Calculated properties

| compound | space group | functional | atomic volume [Å3/atom] |
|---|---|---|---|
| Gd1 Na1 Pb2 Te4 | I4/mmm, #139 | r²SCAN | 33.6 |